DFT results

BEEF-vdW on rev-vdW-DF2 geometries gives an ordered monolayer of the thiol C4H10S (R-SH → RS* + H*, R = butyl, H* on a surface anion) on bare tetragonal SrTiO3(001), SrO-ended (packing density 3.3 molecules/nm², 1 per supercell) (remark: not checked against measurements) a monolayer formation energy per molecule from the uncoated substrate and the vapor (negative values favorable) of -1.37 eV. harmonic transition-state theory on rev-vdW-DF2 predicts that the CuI* → Cu* + I* step on aluminum-terminated θ-CuAl₂(001) carrying an extra 15.7 adsorbed Al per nm² (slab area 1.46 × 10⁻¹⁴ cm² per cell) (remark: this method missed its lab check on clean surfaces' barriers; the surface itself rearranges) has a log10 of the reactive sticking probability at 300 °C of 0.0. HSE06 hybrid DFT predicts that the Sn–vacancy complex (Sn_In–V_In) in CuAu-I ordered InGaAs₂ (ordered alloy, ground-state structure in each charge state) (remark: not checked against measurements) has a lowest of the three principal elastic dipole components, charge -1, Fermi level pinned to the VBM (positive = lattice dilation) of -17.1 eV, a middle eigenvalue of the elastic dipole tensor, charge state -1, E_F at the valence band maximum (positive for lattice expansion) of -8.9 eV and a highest principal component of the elastic dipole tensor, P_max (charge state -1, Fermi level at the valence band maximum, positive for expansion of the host) of -5.9 eV. r2SCAN-D4/SMD//B3LYP-D4 gives the aqueous cleavage of the Si-C bond of SiF3-CH2Cl (a cluster model of a low-k film, as made or after a plasma) by HF (3 further explicit waters, etchant at 1 mol/L, associative path) (remark: this method missed its lab check) a Gibbs free energy of the reactant complex relative to the separated reactants at 25 °C of 25.2 kJ mol⁻¹, a Gibbs energy of the first transition state relative to the separated reactants (Si-F forms, Si-O forms and H transfer, 25 °C) of 55.3 kJ/mol, a relative Gibbs energy of the intermediate adduct (25 °C, separated reactants taken as zero) of 20.1 kJ mol⁻¹, a relative free energy of TS2 at 25 °C (Si-C cleavage and H transfer, separated reactants taken as zero) of 111.8 kJ mol⁻¹ and a Gibbs energy ΔG of the post-reactive complex relative to the reactants at infinite separation (25 °C) of -98.5 kJ mol⁻¹.